Calculated properties

| Compound | Space group | System | Method | Result |
|---|---|---|---|---|
| huntite-type Sc3LaB4O12 | - | uniaxial ε_[1-100] = -3%, ε⊥ = 0 | DFT (PBEsol) | mean nearest-neighbor separation 1.521 Å; shortest bond length from O to its first coordination sphere 1.365 Å; first-shell O bond distance (max.) 1.380 Å |
| Rh2W2C | R-3m, no. 166 | under biaxial strain of -2.25% in the (0001) plane, other dimensions fixed | DFT (PBEsol) | mean nearest-neighbor separation 2.321 Å; shortest bond length from C to its first coordination sphere 2.108 Å; first-shell C bond distance (max.) 2.108 Å |
| Pb2Cs2ClBr5 | Fmm2, no. 42 | under biaxial strain of -2.4% in the (010) plane, other dimensions fixed | DFT (PBEsol) | mean nearest-neighbor separation 2.997 Å; shortest bond length from Br to its first coordination sphere 2.918 Å; first-shell Br bond distance (max.) 2.976 Å |
| V2Ta5C6Si | R3m, no. 160 | under biaxial strain of +3% in the (0001) plane, other dimensions fixed | DFT (r2SCAN) | mean nearest-neighbor separation 2.237 Å; shortest bond length from Si to its first coordination sphere 2.845 Å; first-shell Si bond distance (max.) 3.200 Å |
| Sb2SSeI2 | - | atomically thin sheet, biaxial strain ε∥ = +1.5% | PBE+D3(BJ) | mean nearest-neighbor separation 2.750 Å; thickness d from the bottommost to the topmost atom 11.11 Å; shortest bond length from Se to its first coordination sphere 2.636 Å; first-shell Se bond distance (max.) 2.823 Å |
| Al4Ni3 | C2/m, no. 12 | uniaxial ε_[010] = +1%, ε⊥ = 0 | DFT (PBEsol) | mean nearest-neighbor separation 2.398 Å; shortest bond length from Al to its first coordination sphere 2.379 Å; first-shell Al bond distance (max.) 2.503 Å |
| AlInPSb | R3m, no. 160 | under biaxial strain of +2% in the (0001) plane, other dimensions fixed | DFT (r2SCAN) | mean nearest-neighbor separation 2.517 Å; shortest bond length from P to its first coordination sphere 2.372 Å; first-shell P bond distance (max.) 2.644 Å |
| CuTe | - | atomically thin sheet, biaxial strain ε∥ = +1% | DFT (PBEsol) | mean nearest-neighbor separation 2.582 Å; thickness d from the bottommost to the topmost atom 3.776 Å; shortest bond length from Cu to its first coordination sphere 2.582 Å; first-shell Cu bond distance (max.) 2.680 Å |